InGaZnO$_4$ (amorphous), O atom (bonded to 1 In, 1 Ga and 1 Zn; 3.08 Å from the defect) at an O vacancy holding one H (charge -1; as H on metal; the missing O was bonded to 2 In, 1 Ga and 1 Zn; nearest metals In at 1.6 Å, In at 2.0 Å, Zn at 2.2 Å, Ga at 3.3 Å and Ga at 3.4 Å) by r²SCAN (remark: such values missed their lab check; a learned potential made the glass; metals trap two of the electrons, and in HSE06 such forms are almost never as stable as charge +1) → ¹⁷O quadrupolar coupling constant C_Q 4.74 MHz, asymmetry parameter of the nuclear quadrupole interaction 0.35